Simulation summary

crystal, system, method, remark, (+2/0) charge transition level above the VBM of monoclinic HfO₂ [eV]
complex of one oxygen vacancy and 2 hydrogen atoms near the m-HfO₂(001)/a-SiO₂ interface, 0.2 Å into the monoclinic HfO2 from interface 1, hybrid DFT (HSE06), one site in one model; a nearby site is lower; a lower state of another sort isn't counted; includes a wider rearrangement of the stack; this method missed its lab check, 3.56